Computed values

YBiOSe2 [P-3m1] by DFT-HSE06 -> theoretical bandgap 2.03 eV
Nb6O13 [C2/m] by DFT-PBEsol -> theoretical bandgap 0.00 eV
CsSrBr3 [P4/mbm] by DFT-HSE06 -> theoretical bandgap 5.53 eV
Sr3Lu8ZnO16 [Pm] by DFT-HSE06 -> theoretical bandgap 5.05 eV
Mg5B6O14 [P-1] by PBE0 -> theoretical bandgap 7.73 eV
ScIrS3 [Pnma] by DFT-HSE06 -> theoretical bandgap 1.68 eV
Cs2PbSn [Pmmn] by DFT-HSE06 -> theoretical bandgap 1.39 eV
Ho3Pt2Al3Si [P-62m] by DFT-PBE (remark: 4f levels left out) -> theoretical bandgap 0.00 eV
Fe2VO4 [P2/m] by DFT-r2SCAN -> theoretical bandgap 0.00 eV
Rb2SbBrCl4 [P1] by DFT-HSE06 -> theoretical bandgap 4.16 eV
MgBeF4 [Cmcm] by DFT-PBE -> theoretical bandgap 7.04 eV
MnBO3 [R-3] by DFT-HSE06 -> theoretical bandgap 2.46 eV